Relaxed structures from a DFT study of La on Al's site next to a vacancy of O in Al2O3 (R-3c)

They can include metastable forms and reference structures, such as a clean host or a free molecule. Learned potentials proposed many of the starting structures, and made any amorphous part.

A periodic cell (Al75LaO113, charge +2), relaxed in HSE06:
189
Lattice="4.7529 10.9763 -4.3267 7.1293 -9.6043 -4.3267 -11.8822 -1.372 -4.3267" pbc="T T T"
O -0.733 -1.489 -11.907
O -0.888 1.369 -11.902
O 1.664 0.102 -11.733
Al -0.034 -0.033 -11.052
Al -0.004 -2.746 -10.568
Al -2.38 1.375 -10.569
Al 2.153 1.35 -10.484
O 3.342 0.022 -9.779
O 5.467 1.242 -9.837
O 3.172 2.775 -9.824
O -1.641 -5.353 -9.742
O -3.828 -4.129 -9.735
O 0.923 -4.11 -9.736
O 3.102 -2.852 -9.736
O -1.658 -2.844 -9.742
O -4.044 -1.264 -9.74
O 0.696 -1.267 -9.703
O -1.482 -0.007 -9.733
O -4.04 1.258 -9.746
O 0.625 1.271 -9.659
O -1.659 2.86 -9.725
O -3.83 4.116 -9.735
O 0.923 4.134 -9.693
O -1.653 5.375 -9.725
O 5.498 -1.381 -9.642
Al -4.75 -5.51 -8.883
Al 0.016 -5.512 -8.905
Al -2.396 -1.372 -8.898
Al 2.356 -1.382 -8.909
Al 7.17 -1.403 -8.855
Al -4.756 2.747 -8.898
Al 4.765 2.742 -8.884
Al -0.042 2.777 -8.859
Al -2.389 6.858 -8.891
Al -4.605 -8.282 -8.385
Al -2.363 -4.109 -8.411
Al 2.369 -4.12 -8.411
Al -4.762 0.008 -8.42
Al -0.043 0 -8.397
Al 9.506 0.006 -8.414
Al -2.395 4.118 -8.415
Al 2.367 4.156 -8.378
Al -4.779 8.352 -8.361
Al 4.748 -0.016 -8.334
La -0.394 -8.683 -7.984
O -5.444 -6.774 -7.561
O -3.318 -5.453 -7.558
O 1.451 -5.487 -7.571
O -5.492 -4.234 -7.571
O -0.724 -4.171 -7.569
O 4.025 -4.231 -7.57
O 6.419 -2.65 -7.551
O -3.109 -2.628 -7.578
O 1.65 -2.624 -7.565
O -5.692 -1.39 -7.609
O -0.936 -1.358 -7.554
O 3.823 -1.378 -7.571
O 8.588 -1.372 -7.571
O -3.124 -0.111 -7.576
O 1.652 -0.109 -7.608
O 6.401 -0.109 -7.577
O -5.486 1.491 -7.595
O 4.031 1.482 -7.595
O 8.789 1.483 -7.567
O 6.204 2.725 -7.591
O -3.306 2.752 -7.573
O 1.459 2.754 -7.594
O -5.478 4.02 -7.593
O -0.736 4.013 -7.556
O 4.023 3.995 -7.587
O 8.788 4.002 -7.563
O -7.855 5.606 -7.579
O -3.114 5.607 -7.567
O -5.672 6.889 -7.572
O -3.095 8.154 -7.567
O -3.014 -8.316 -7.463
O -0.822 -6.574 -7.537
O -0.745 1.494 -7.544
O 1.645 5.613 -7.547
O -0.932 6.865 -7.549
Al 2.368 1.374 -6.831
Al -7.11 -6.87 -6.737
Al -2.435 -6.778 -6.674
Al 2.393 -6.844 -6.733
Al -4.739 -2.764 -6.749
Al 4.758 -2.763 -6.73
Al -0.006 -2.725 -6.735
Al 9.517 -2.725 -6.726
Al -7.088 1.446 -6.701
Al -2.399 1.377 -6.735
Al 7.145 1.367 -6.731
Al -4.781 5.499 -6.739
Al 0.009 5.49 -6.719
Al 4.76 5.497 -6.743
Al -2.213 9.323 -6.533
Al 2.45 -9.581 -6.259
Al -0.01 -5.448 -6.25
Al -7.058 -1.429 -6.287
Al -2.388 -1.375 -6.259
Al 2.376 -1.392 -6.262
Al -9.521 2.832 -6.273
Al 4.769 2.754 -6.254
Al -4.773 -5.48 -6.244
Al 4.751 -5.491 -6.233
Al 7.135 -1.392 -6.233
Al -0.024 2.745 -6.239
Al -4.758 2.769 -6.248
Al -2.386 6.744 -6.23
Al 7.14 6.846 -6.242
Al 2.382 6.866 -6.247
O -8.66 1.398 -5.577
O -6.351 0.051 -5.506
O 3.093 2.642 -5.456
O -6.402 2.663 -5.458
O 3.126 -8.117 -5.38
O 0.908 -6.88 -5.442
O 5.679 -6.862 -5.415
O -1.656 -5.598 -5.363
O 3.1 -5.603 -5.407
O 7.877 -5.617 -5.406
O -8.774 -3.987 -5.406
O -4.023 -4.006 -5.403
O 0.731 -3.987 -5.402
O 5.482 -4.016 -5.4
O -6.198 -2.776 -5.416
O -1.452 -2.726 -5.395
O 3.3 -2.749 -5.407
O -4.036 -1.492 -5.416
O 0.745 -1.451 -5.386
O 5.479 -1.501 -5.424
O -8.704 -1.426 -5.393
O -1.676 0.107 -5.418
O 3.12 0.11 -5.448
O 0.914 1.343 -5.443
O -3.825 1.385 -5.423
O 5.642 1.37 -5.401
O -1.651 2.627 -5.394
O -4.021 4.24 -5.408
O 0.746 4.198 -5.39
O 5.482 4.234 -5.429
O -1.439 5.447 -5.396
O 3.309 5.501 -5.43
O 0.739 6.73 -5.394
O 5.488 6.76 -5.416
O 3.114 8.353 -5.417
O 0.906 9.586 -5.414
Al -2.375 -4.096 -4.558
Al 2.38 -4.123 -4.566
Al -4.727 0.02 -4.612
Al -0.061 0.005 -4.6
Al 4.764 -0.04 -4.598
Al -2.386 4.098 -4.551
Al 2.411 4.146 -4.599
Al 4.774 8.241 -4.56
Al 4.779 -8.21 -4.547
Al 2.382 1.374 -4.31
Al 2.391 -6.867 -4.089
Al -4.755 -2.757 -4.11
Al 4.755 -2.768 -4.092
Al 0.011 -2.749 -4.091
Al -2.391 1.369 -4.09
Al -0.001 5.471 -4.078
Al 4.763 5.506 -4.099
O 1.649 -5.384 -3.257
O -5.546 -1.266 -3.261
O 4.029 -1.262 -3.259
O -3.267 -0.047 -3.261
O -0.731 1.233 -3.271
O 3.818 4.13 -3.295
O 1.652 5.358 -3.252
O -0.921 -4.106 -3.246
O 3.835 -4.123 -3.241
O -3.115 -2.857 -3.245
O 1.654 -2.857 -3.244
O -0.687 -1.251 -3.24
O -5.315 1.242 -3.231
O 3.905 1.289 -3.186
O 1.645 2.721 -3.205
O -3.089 2.857 -3.239
O -0.917 4.114 -3.24
O 1.581 0.092 -3.131
Al -2.372 -1.397 -2.408
Al 2.408 -1.444 -2.381
Al -0.076 2.74 -2.395
Al -0.068 -0.034 -1.909
Al 2.338 1.348 -1.832
O 0.944 -1.335 -1.071
O -1.673 -0.116 -1.078
O 0.695 1.463 -1.138

A periodic cell (Al75LaO113, charge +1, net moment 1 μB), relaxed in HSE06:
189
Lattice="4.7529 10.9763 -4.3267 7.1293 -9.6043 -4.3267 -11.8822 -1.372 -4.3267" pbc="T T T"
O -0.728 -1.482 -11.905
O 1.648 0.113 -11.919
O -0.903 1.373 -11.927
Al -0.005 0 -11.055
Al 0.009 -2.744 -10.566
Al -2.378 1.374 -10.569
Al 2.377 1.373 -10.562
O -4.011 -1.262 -9.753
O -1.645 -5.366 -9.728
O -3.83 -4.106 -9.725
O 0.92 -4.118 -9.725
O -1.64 -2.851 -9.737
O 3.097 -2.853 -9.739
O 0.732 -1.258 -9.741
O 5.475 -1.255 -9.745
O -1.449 0 -9.748
O 3.296 0.001 -9.748
O -4.015 1.263 -9.736
O 0.727 1.258 -9.746
O 5.473 1.264 -9.741
O -1.645 2.854 -9.742
O 3.101 2.855 -9.746
O -3.827 4.099 -9.727
O 0.921 4.106 -9.739
O -1.651 5.373 -9.726
Al -4.764 -5.465 -8.879
Al 0 -5.489 -8.886
Al -2.371 -1.369 -8.912
Al 2.379 -1.366 -8.896
Al 7.12 -1.367 -8.9
Al -4.75 2.733 -8.888
Al -0.001 2.737 -8.893
Al 4.746 2.744 -8.889
Al -2.363 6.849 -8.873
Al -4.763 -8.194 -8.382
Al -2.374 -4.126 -8.416
Al 2.366 -4.111 -8.408
Al -4.743 -0.01 -8.42
Al 0.01 0.003 -8.411
Al 4.746 0.006 -8.409
Al 9.496 0.004 -8.406
Al -2.371 4.118 -8.407
Al 2.369 4.104 -8.406
Al -4.769 8.214 -8.36
O -0.926 -9.608 -7.591
O -3.107 -8.353 -7.593
O -0.734 -6.765 -7.59
O -5.494 -6.743 -7.554
O -3.302 -5.489 -7.566
O 1.451 -5.491 -7.567
O -5.495 -4.241 -7.567
O -0.728 -4.236 -7.569
O 4.004 -4.221 -7.566
O -3.083 -2.648 -7.572
O 1.64 -2.632 -7.563
O 6.403 -2.625 -7.578
O -5.591 -1.448 -7.596
O -0.913 -1.369 -7.565
O 3.838 -1.393 -7.599
O 8.583 -1.351 -7.574
O -7.495 -0.105 -7.562
O -3.105 -0.122 -7.59
O 1.657 -0.117 -7.575
O 6.4 -0.109 -7.58
O -5.427 1.502 -7.564
O -0.756 1.482 -7.596
O 4.023 1.488 -7.576
O 8.783 1.494 -7.573
O 1.443 2.732 -7.57
O 6.208 2.746 -7.576
O -3.286 2.759 -7.566
O -5.481 4.006 -7.564
O -0.732 4.005 -7.573
O 4.027 4.013 -7.591
O 8.782 4.008 -7.574
O -7.849 5.602 -7.569
O -3.104 5.602 -7.564
O 1.648 5.6 -7.578
O -5.678 6.852 -7.556
O -0.925 6.863 -7.573
O -3.11 8.134 -7.588
Al -2.397 1.372 -6.757
Al -7.132 -6.862 -6.719
Al -2.375 -6.86 -6.73
Al 2.37 -6.859 -6.72
Al -4.725 -2.787 -6.735
Al -0.006 -2.755 -6.737
Al 4.758 -2.744 -6.742
Al 9.512 -2.703 -6.733
Al -7.053 1.426 -6.712
Al 2.381 1.371 -6.664
Al 7.131 1.376 -6.738
Al -4.751 5.484 -6.72
Al -0.003 5.489 -6.731
Al 4.74 5.48 -6.732
Al -2.37 9.606 -6.727
Al -7.026 -1.369 -6.255
Al -2.411 -1.401 -6.285
Al 2.394 -1.381 -6.272
Al 7.14 -1.372 -6.261
Al -0.013 2.742 -6.266
Al 4.74 2.746 -6.251
Al -9.538 2.813 -6.256
Al 2.37 6.861 -6.255
Al 2.367 -9.596 -6.24
Al -4.756 -5.502 -6.239
Al -0.001 -5.492 -6.246
Al 4.722 -5.464 -6.248
Al -4.731 2.761 -6.247
Al 7.119 6.793 -6.239
Al -2.379 6.861 -6.239
O -8.789 -1.455 -5.511
O 3.18 0.056 -5.473
O -8.615 1.339 -5.496
O 0.819 1.295 -5.48
O 3.094 2.677 -5.451
O 3.103 -8.118 -5.402
O 0.918 -6.86 -5.41
O 5.673 -6.866 -5.413
O -1.649 -5.602 -5.416
O 3.097 -5.602 -5.4
O 7.832 -5.591 -5.36
O -8.78 -4.047 -5.372
O -4.022 -4.014 -5.411
O 0.727 -3.999 -5.404
O 5.471 -4.006 -5.401
O -6.207 -2.76 -5.406
O 3.294 -2.753 -5.405
O -1.449 -2.734 -5.408
O -4.029 -1.497 -5.405
O 0.746 -1.466 -5.366
O 5.496 -1.506 -5.418
O -6.371 0.118 -5.364
O -1.749 0.101 -5.444
O -3.84 1.386 -5.401
O 5.708 1.373 -5.432
O -6.396 2.635 -5.404
O -1.654 2.628 -5.395
O -4.024 4.234 -5.4
O 0.711 4.244 -5.426
O 5.482 4.225 -5.404
O -1.461 5.497 -5.407
O 3.3 5.503 -5.417
O 5.479 6.739 -5.401
O 0.721 6.763 -5.423
O 3.103 8.353 -5.418
O 0.915 9.609 -5.413
Al -0.173 -0.041 -4.715
Al 4.737 -8.223 -4.55
Al -2.373 -4.125 -4.571
Al 2.376 -4.124 -4.565
Al -4.733 -0.003 -4.553
Al 4.825 -0.012 -4.623
Al -2.377 4.135 -4.565
Al 2.37 4.135 -4.606
Al -9.498 0.001 -4.543
Al 4.735 8.202 -4.547
Al 2.369 -6.867 -4.081
Al 0.004 -2.758 -4.084
Al -4.754 -2.746 -4.088
Al 4.741 -2.748 -4.096
Al -7.106 1.361 -4.077
Al -2.401 1.399 -4.095
Al 0.01 5.504 -4.087
Al 4.752 5.477 -4.086
La 2.259 1.162 -3.534
O -3.105 -2.858 -3.254
O -0.724 -1.249 -3.257
O 3.99 -1.239 -3.252
O -0.646 1.224 -3.276
O 1.66 5.478 -3.257
O 1.645 -5.389 -3.239
O -0.922 -4.113 -3.247
O 3.823 -4.115 -3.232
O 1.64 -2.891 -3.228
O -5.471 -1.261 -3.239
O -3.283 0.01 -3.245
O -5.471 1.263 -3.229
O -3.103 2.857 -3.23
O 1.471 3.15 -3.226
O 3.822 4.108 -3.249
O -0.968 4.154 -3.237
Al -2.414 -1.386 -2.405
Al -0.084 2.815 -2.371
Al 2.417 -1.544 -2.298
Al -0.086 -0.076 -1.869
O 0.789 1.432 -1.212
O 0.92 -1.4 -1.06
O -1.681 -0.11 -1.075

A periodic cell (Al75LaO113), relaxed in HSE06:
189
Lattice="4.7529 10.9763 -4.3267 7.1293 -9.6043 -4.3267 -11.8822 -1.372 -4.3267" pbc="T T T"
O -0.733 -1.488 -11.885
O 1.65 0.116 -11.915
O -0.9 1.376 -11.924
Al 0 -0.001 -11.058
Al 0.016 -2.74 -10.564
Al -2.37 1.377 -10.578
Al 2.377 1.372 -10.564
O -4.002 -1.257 -9.752
O -1.645 -5.363 -9.726
O -3.829 -4.099 -9.721
O 0.922 -4.119 -9.724
O -1.636 -2.85 -9.734
O 3.101 -2.852 -9.74
O 0.736 -1.255 -9.736
O 5.476 -1.253 -9.746
O -1.446 0.004 -9.746
O 3.298 0.002 -9.745
O -4.008 1.265 -9.737
O 0.73 1.261 -9.744
O 5.475 1.265 -9.74
O -1.644 2.859 -9.743
O 3.102 2.854 -9.743
O -3.829 4.111 -9.73
O 0.92 4.107 -9.737
O -1.656 5.379 -9.729
Al -4.771 -5.458 -8.875
Al 0.002 -5.488 -8.886
Al -2.364 -1.366 -8.902
Al 2.382 -1.367 -8.89
Al 7.122 -1.362 -8.898
Al -4.742 2.738 -8.891
Al -0.001 2.739 -8.889
Al 4.749 2.744 -8.888
Al -2.384 6.861 -8.892
Al -4.756 -8.198 -8.396
Al -2.372 -4.122 -8.413
Al 2.368 -4.11 -8.41
Al -4.737 -0.012 -8.414
Al 0.015 0.004 -8.407
Al 4.746 0.009 -8.407
Al 9.511 0.008 -8.415
Al -2.369 4.123 -8.411
Al 2.372 4.1 -8.403
Al -4.775 8.215 -8.403
O -0.924 -9.601 -7.584
O -3.104 -8.346 -7.587
O -0.733 -6.765 -7.591
O -5.493 -6.743 -7.553
O -3.301 -5.484 -7.562
O 1.453 -5.494 -7.571
O -5.494 -4.238 -7.564
O -0.724 -4.239 -7.573
O 4 -4.214 -7.564
O -3.076 -2.645 -7.569
O 1.645 -2.635 -7.571
O 6.402 -2.62 -7.576
O -5.569 -1.452 -7.596
O -0.913 -1.371 -7.573
O 3.839 -1.39 -7.597
O 8.583 -1.341 -7.572
O -7.448 -0.104 -7.556
O -3.094 -0.117 -7.58
O 1.659 -0.116 -7.572
O 6.401 -0.105 -7.58
O -5.414 1.507 -7.563
O -0.748 1.485 -7.596
O 4.025 1.49 -7.574
O 8.79 1.494 -7.58
O 1.445 2.734 -7.569
O 6.214 2.744 -7.577
O -3.277 2.76 -7.566
O -5.478 4.005 -7.564
O -0.731 4.007 -7.576
O 4.035 4.015 -7.595
O 8.786 4.006 -7.575
O -7.844 5.597 -7.563
O -3.11 5.607 -7.575
O 1.644 5.595 -7.578
O -0.932 6.862 -7.575
O -3.115 8.136 -7.593
O -5.672 6.85 -7.548
Al -7.135 -6.86 -6.724
Al -2.376 -6.858 -6.727
Al 2.375 -6.859 -6.723
Al -4.714 -2.782 -6.732
Al -0.001 -2.754 -6.737
Al 4.756 -2.738 -6.735
Al 9.516 -2.69 -6.731
Al -7.039 1.429 -6.708
Al -2.378 1.37 -6.742
Al 7.138 1.378 -6.736
Al -4.75 5.488 -6.723
Al -0.008 5.49 -6.732
Al 4.748 5.481 -6.734
Al -2.375 9.605 -6.73
Al 2.38 1.37 -6.644
Al -7.039 -1.378 -6.252
Al -2.387 -1.389 -6.265
Al 2.386 -1.375 -6.258
Al 7.14 -1.366 -6.258
Al -0.005 2.736 -6.256
Al 4.745 2.745 -6.253
Al -9.55 2.828 -6.255
Al 2.367 6.862 -6.255
Al 2.37 -9.595 -6.242
Al -4.76 -5.502 -6.24
Al 0 -5.497 -6.248
Al 4.717 -5.456 -6.247
Al -4.717 2.759 -6.249
Al 7.121 6.829 -6.243
Al -2.38 6.865 -6.249
O -8.786 -1.43 -5.492
O 3.181 0.063 -5.47
O -8.615 1.348 -5.501
O 0.835 1.306 -5.468
O 3.1 2.7 -5.464
O 3.111 -8.119 -5.405
O 0.921 -6.866 -5.414
O 5.663 -6.849 -5.406
O -1.65 -5.608 -5.417
O 3.094 -5.601 -5.402
O 7.828 -5.57 -5.354
O -8.792 -4.006 -5.411
O -4.026 -4.017 -5.409
O 0.723 -4.019 -5.411
O 5.466 -3.997 -5.399
O -6.2 -2.756 -5.404
O -1.46 -2.758 -5.419
O 3.29 -2.749 -5.401
O -4.017 -1.496 -5.398
O 0.722 -1.507 -5.407
O 5.497 -1.501 -5.419
O -6.365 0.12 -5.357
O -1.694 0.101 -5.423
O -3.826 1.381 -5.402
O 5.714 1.373 -5.432
O -6.389 2.637 -5.405
O -1.652 2.638 -5.402
O -4.021 4.236 -5.403
O 5.486 4.221 -5.402
O 0.708 4.254 -5.429
O -1.466 5.501 -5.409
O 3.302 5.504 -5.418
O 5.479 6.733 -5.398
O 0.716 6.765 -5.423
O 3.094 8.338 -5.402
O 0.918 9.614 -5.411
Al 4.758 -8.237 -4.569
Al -2.379 -4.131 -4.569
Al 2.366 -4.126 -4.562
Al -0.091 -0.059 -4.624
Al -4.725 -0.003 -4.551
Al 4.819 -0.012 -4.613
Al -2.377 4.134 -4.564
Al 2.366 4.149 -4.61
Al -9.504 0.006 -4.543
Al 4.731 8.195 -4.537
Al 2.378 -6.871 -4.082
Al -0.014 -2.767 -4.094
Al -4.758 -2.748 -4.084
Al 4.731 -2.734 -4.083
Al -7.104 1.359 -4.077
Al -2.379 1.39 -4.091
Al 0.008 5.509 -4.085
Al 4.755 5.475 -4.088
La 2.298 1.245 -3.498
O -0.797 -1.301 -3.271
O 3.999 -1.224 -3.254
O -0.691 1.262 -3.265
O 1.664 5.504 -3.261
O 1.65 -5.401 -3.238
O -0.93 -4.126 -3.249
O 3.824 -4.114 -3.236
O -3.118 -2.868 -3.245
O 1.618 -2.925 -3.238
O -5.474 -1.262 -3.237
O -3.294 0.012 -3.242
O -5.471 1.265 -3.229
O -3.106 2.861 -3.237
O 1.435 3.203 -3.226
O 3.82 4.106 -3.25
O -0.978 4.168 -3.234
Al 2.292 -1.456 -2.391
Al -2.413 -1.384 -2.402
Al -0.102 2.813 -2.37
Al -0.005 -0.104 -1.952
O 0.778 1.471 -1.19
O -1.643 -0.117 -1.091
O 0.896 -1.426 -1.01

A periodic cell (Al75LaO113, charge +2), relaxed in DD-r2SCAN (32.2% exact exchange):
189
Lattice="4.7188 10.8976 -4.2966 7.0782 -9.5354 -4.2966 -11.797 -1.3622 -4.2966" pbc="T T T"
O -0.726 -1.477 -11.824
O -0.881 1.359 -11.818
O 1.654 0.103 -11.651
Al -0.033 -0.032 -10.974
Al -0.002 -2.726 -10.494
Al -2.361 1.366 -10.495
Al 2.136 1.342 -10.407
O 5.43 1.232 -9.766
O -1.628 -5.314 -9.674
O -3.8 -4.099 -9.666
O 0.917 -4.08 -9.668
O -1.645 -2.823 -9.674
O 3.082 -2.83 -9.668
O -4.013 -1.255 -9.671
O -1.471 -0.007 -9.665
O 3.319 0.024 -9.712
O -4.009 1.25 -9.677
O -1.646 2.84 -9.657
O 3.148 2.757 -9.749
O -3.802 4.087 -9.667
O -1.64 5.338 -9.657
O 5.461 -1.373 -9.573
O 0.694 -1.257 -9.637
O 0.62 1.262 -9.591
O 0.917 4.105 -9.626
Al -4.715 -5.469 -8.82
Al 0.017 -5.475 -8.841
Al -2.378 -1.362 -8.834
Al 2.341 -1.372 -8.846
Al 7.121 -1.393 -8.791
Al -4.72 2.728 -8.835
Al 4.733 2.722 -8.818
Al -0.041 2.758 -8.796
Al -2.37 6.809 -8.827
Al -2.344 -4.079 -8.353
Al 2.353 -4.09 -8.353
Al -4.726 0.008 -8.362
Al 9.44 0.006 -8.355
Al -2.376 4.089 -8.357
Al -4.573 -8.223 -8.327
Al -0.042 0.001 -8.338
Al 4.716 -0.015 -8.277
Al 2.352 4.124 -8.322
Al -4.743 8.292 -8.303
La -0.4 -8.64 -7.922
O -5.649 -1.38 -7.556
O 1.641 -0.107 -7.555
O -5.405 -6.725 -7.509
O -0.816 -6.53 -7.484
O -3.293 -5.413 -7.505
O 1.443 -5.448 -7.518
O -5.452 -4.202 -7.518
O 3.997 -4.199 -7.517
O -0.718 -4.141 -7.515
O -3.085 -2.609 -7.525
O 1.639 -2.606 -7.512
O 6.374 -2.632 -7.498
O 3.798 -1.367 -7.519
O 8.529 -1.361 -7.518
O -0.927 -1.348 -7.501
O -3.1 -0.11 -7.522
O 6.357 -0.107 -7.523
O -5.444 1.48 -7.542
O -0.739 1.483 -7.491
O 4.003 1.471 -7.542
O 8.726 1.472 -7.514
O -3.279 2.732 -7.519
O 1.449 2.733 -7.54
O 6.162 2.706 -7.537
O -5.437 3.992 -7.54
O -0.73 3.985 -7.503
O 3.996 3.967 -7.533
O 8.726 3.975 -7.51
O -7.797 5.566 -7.525
O -3.09 5.567 -7.514
O 1.634 5.571 -7.495
O -5.628 6.84 -7.518
O -0.923 6.816 -7.496
O -3.071 8.096 -7.513
O -2.994 -8.254 -7.409
Al 2.352 1.364 -6.781
Al -7.058 -6.82 -6.689
Al 2.377 -6.796 -6.686
Al -4.703 -2.743 -6.7
Al -0.005 -2.706 -6.686
Al 4.725 -2.743 -6.682
Al 9.45 -2.705 -6.678
Al -7.034 1.436 -6.653
Al -2.38 1.367 -6.686
Al 7.095 1.358 -6.683
Al -4.745 5.46 -6.69
Al 0.011 5.451 -6.671
Al 4.727 5.458 -6.694
Al -2.417 -6.726 -6.627
Al -2.194 9.253 -6.485
Al 2.435 -9.512 -6.215
Al 4.717 -5.451 -6.19
Al -4.738 -5.44 -6.201
Al -0.009 -5.41 -6.207
Al -7.006 -1.42 -6.245
Al -2.369 -1.365 -6.215
Al 2.36 -1.382 -6.219
Al 7.084 -1.381 -6.189
Al -4.722 2.749 -6.205
Al -0.022 2.725 -6.197
Al 4.736 2.735 -6.21
Al -9.45 2.813 -6.228
Al -2.368 6.695 -6.186
Al 2.367 6.817 -6.204
Al 7.09 6.798 -6.199
O -6.301 0.049 -5.471
O -8.598 1.388 -5.54
O 0.901 -6.832 -5.404
O 5.639 -6.812 -5.376
O 3.079 -5.562 -5.369
O 7.822 -5.575 -5.368
O -8.709 -3.957 -5.368
O -3.992 -3.978 -5.365
O 0.727 -3.959 -5.364
O 5.444 -3.987 -5.362
O -6.153 -2.755 -5.378
O -1.441 -2.706 -5.357
O 3.276 -2.728 -5.369
O -4.004 -1.481 -5.377
O 5.44 -1.489 -5.386
O -8.639 -1.412 -5.354
O -1.66 0.106 -5.379
O 3.099 0.109 -5.411
O 0.909 1.334 -5.404
O -3.795 1.376 -5.385
O 5.603 1.36 -5.364
O -6.353 2.644 -5.42
O -1.637 2.609 -5.356
O 3.073 2.624 -5.418
O -3.99 4.21 -5.37
O 0.743 4.168 -5.352
O 5.445 4.204 -5.39
O -1.428 5.408 -5.358
O 3.286 5.462 -5.391
O 0.736 6.682 -5.356
O 5.45 6.713 -5.378
O 3.094 8.292 -5.379
O 0.9 9.517 -5.376
O 3.106 -8.059 -5.342
O -1.642 -5.557 -5.325
O 0.742 -1.441 -5.348
Al -4.691 0.022 -4.579
Al -0.057 0.004 -4.564
Al 4.731 -0.037 -4.565
Al 2.395 4.116 -4.565
Al 4.745 -8.151 -4.514
Al -2.357 -4.067 -4.525
Al 2.363 -4.093 -4.533
Al -2.368 4.069 -4.518
Al 4.741 8.182 -4.527
Al 2.367 1.364 -4.281
Al 2.376 -6.818 -4.061
Al -4.719 -2.737 -4.082
Al 0.011 -2.729 -4.063
Al 4.722 -2.747 -4.064
Al -2.371 1.36 -4.062
Al 4.73 5.467 -4.071
Al 0.001 5.433 -4.05
O 3.793 4.1 -3.271
O 1.638 -5.345 -3.234
O -0.912 -4.076 -3.223
O 3.809 -4.093 -3.218
O -3.091 -2.836 -3.221
O 1.642 -2.836 -3.221
O -5.507 -1.257 -3.238
O 4 -1.253 -3.236
O -0.681 -1.242 -3.216
O -3.241 -0.047 -3.238
O -5.275 1.233 -3.208
O -0.723 1.227 -3.246
O 3.877 1.279 -3.166
O 1.636 2.701 -3.183
O -3.065 2.836 -3.215
O -0.909 4.085 -3.216
O 1.641 5.32 -3.228
O 1.57 0.093 -3.11
Al -2.353 -1.388 -2.389
Al 2.39 -1.434 -2.364
Al -0.074 2.722 -2.376
Al -0.067 -0.032 -1.895
Al 2.322 1.34 -1.822
O 0.938 -1.324 -1.063
O -1.659 -0.114 -1.069
O 0.693 1.452 -1.129
